First-principles data

ordered Sn0.75Ge0.25O2 [C2/m, No. 12] (+1.5% biaxial strain in the (001) plane) was studied in rigid-ion Morse (force field), where its energy relative to the unstrained structure equals 5.584 meV atom⁻¹ and its mean in-plane stress σ∥ (positive = tensile) equals 5.209 GPa.
Within LDA, Ruddlesden-Popper Sr2ZrO4 [I4/mmm] (-2.4% uniaxial strain along [001]) is found to have an energy relative to the unstrained structure of 6.483 meV atom⁻¹ and a longitudinal stress in uniaxial tension (+) or compression (−) of -5.739 GPa.
Mg2SSe [R-3m] (-2.4% biaxial strain in the (11-20) plane) was studied in PET-OMat-S (machine-learned potential), where its energy relative to the unstrained structure equals 10.54 meV atom⁻¹ and its mean in-plane stress σ∥ (positive = tensile) equals -3.758 GPa.
Within PBE+D3(BJ), CdIn2Se4 (cadmium indium selenide) [P-42m, No. 111] (-3.6% uniaxial strain along [100]) is found to have an energy relative to the unstrained structure of 2.672 meV atom⁻¹ and a longitudinal stress in uniaxial tension (+) or compression (−) of -0.736 GPa.
Na2CO3 [C2/m] (+2% uniaxial strain along [001]) was studied in PBEsol, where its energy relative to the unstrained structure equals 0.486 meV atom⁻¹ and its longitudinal stress in uniaxial tension (+) or compression (−) equals 0.924 GPa.
ordered Ta0.5Nb0.5P [Pmm2, No. 25] (-1.5% biaxial strain in the (010) plane) was studied in MACE-MPA-0 (machine-learned potential), where its energy relative to the unstrained structure equals 8.555 meV atom⁻¹ and its mean in-plane stress σ∥ (positive = tensile) equals -6.061 GPa.
Within PBE, ordered Sn0.125Si0.375Ge0.5 [Amm2, No. 38] (-3% biaxial strain in the (010) plane) is found to have an energy relative to the unstrained structure of 19.49 meV atom⁻¹ and a mean in-plane stress σ∥ (positive = tensile) of -4.535 GPa.
Within MACE-MPA-0 (machine-learned potential), MnFeGa2F10 [C2/m, No. 12] (+1.5% biaxial strain in the (001) plane) is found to have an energy relative to the unstrained structure of 2.373 meV atom⁻¹ and a mean in-plane stress σ∥ (positive = tensile) of 1.846 GPa.